According to optB88-vdW, the neutral carbon interstitial in orthorhombic Al12 Nb2 Ti1 W1 in Cmm2 (calculated in a cell of 48 atoms) has a density of states within about 0.4 eV of the Fermi level of 0.227 states/eV per atom.
According to PBEsol, the neutral hydrogen interstitial in cubic Fe4 Mg1 Mo1 in F-43m (calculated in a cell of 24 atoms) (remark: doubtful) has a density of states within about 0.4 eV of the Fermi level of 0.982 states/eV per atom, a spin polarisation near the Fermi level of -7.45 %, a net spin moment of the cell of 21.99 μB and a largest spin moment on one atom of 1.650 μB.
At the LDA level, Ba3IrO7 in P4/mbm (remark: doubtful: it includes the strain energy of another functional's geometry) shows an energy of formation of -2.3 eV per atom.
At the r²SCAN level, neutral interstitial platinum in tetragonal Au2 Pt1 Y1 in I-4m2 (calculated in a cell of 36 atoms) shows a largest shift of a host atom of 2.201 Å.
At the r²SCAN+rVV10+SOC level, a two-dimensional structure of orthorhombic S4 Sn1 W1 in Pmmn (1L nanosheet) shows a calculated band gap of 0.0 eV.
At the PBEsol level, a neutral gold monovacancy in tetragonal Au2 Ca1 Si2 in I4/mmm (25-atom simulation cell, with respect to the elemental phases) shows a defect formation energy of 1.1 eV.
According to vdW-DF, Zr2TiAu in P4/mmm has a density of states within about 0.2 eV of the Fermi level of 0.880 states/eV per atom and a mean Fermi velocity of 2.628 10⁵ m/s.
At the TM level, tetragonal Mn1 Ni5 P1 in P4/mmm shows a density of states within about 0.4 eV of the Fermi level of 0.633 states/eV per atom, a spin polarisation near the Fermi level of 25.34 % and a largest spin moment on one atom of 3.495 μB.
At the PET-OMAD-S (machine-learned potential) level, MoW3Pt8 in C2/m shows a shear modulus (Hill average) of 135.2 GPa, a Young's modulus (Hill average) of 352.0 GPa, a highest zone-centre vibration of the computed cell of 207.0 cm⁻¹, an energy of mixing from WPt2 and MoPt2 in the Immm structure of -0.005 meV/atom, a Poisson's ratio (Hill average) of 0.301 and a longitudinal speed of sound in a polycrystal of 4.823 km/s.
According to HSE06, the (010) facet of monoclinic Mg5 O6 V1 in C2/m (film 9.0 angstroms in thickness) (remark: doubtful: the k-mesh, or the interpolation on it, may be too coarse) has a work function of 2.9 eV.
According to HSE06, a zirconium substitutional in cubic Na in Im-3m (1/32 substitution) (remark: doubtful) has a substitution energy of 3.5 eV.
According to PBEsol, a mercury substitutional on gallium (12-fold site) in monoclinic Ca3 Ga9 Zn2 in C2/m (1/18 substitution) has a substitution energy of 0.0 eV.